DFT results

| compound | symmetry | case | functional | remark | result |
|---|---|---|---|---|---|
| BiSbTe3 | P2/m | Bi-site Al, an ordered alloy, with the pure elements as reservoirs | DFT-HSE06 | an unsure finite-size correction; not checked against measurements | formation energy with Fermi level in mid gap -0.42 eV; most stable charge with Fermi level in mid gap 0.00 e; formation energy with Fermi level at valence band top (charge 0) -0.42 eV |
| tetragonal ordered In0.5Al0.5P | P-4m2, No. 115 | interstitial Si (Si_{i}), using elemental reference phases for the atomic chemical potentials | rev-vdW-DF2 with HSE06 band edges | a lower state may be missing; not checked against measurements | formation energy with Fermi level in mid gap 3.50 eV; most stable charge with Fermi level in mid gap 2 e |